Computed values

r²SCAN-L predicts that the (100) surface of Rh3BSn (I4/mcm) (11.4 Å film) has a work function of 4.26 eV.
r2SCAN predicts that the (010) surface of PbSn5Se6 (C2/m) (6.3 Å film) has a work function of 4.32 eV.
HSE06 predicts that the (0001) face of Li3As (P63/mmc, No. 194) (t_film = 7.8 Å) has a theoretical minimum direct band gap of 1.839 eV.
HSE06 predicts that PbLi2O3 (C2/c, No. 15) has a V/N of 10.6 A^3/atom.
r2SCAN gives the (10-11) face of Co3Ge2 (R-3m, No. 166) (t_film = 16.6 Å) (remark: doubtful) a work function of 4.66 eV.
mTASK gives the (110) face of InCuAuHf (F-43m, No. 216) (t_film = 6.9 Å) a DOS within ~0.2 eV of EF of 0.594 states/eV per atom.
HSE06 predicts that Sb on the Te site (site 1 of 2) in a sheet of Te2As2S (substituted fraction x = 1/12) (remark: doubtful) has a work function of 5.31 eV.
HSE06+D3 gives Mn2MgO8 (P-3m1, No. 164) (remark: doubtful: it relaxed to a cell whose proportions differ from the given one's by over 8%) an electron band mass of 3.82 m₀.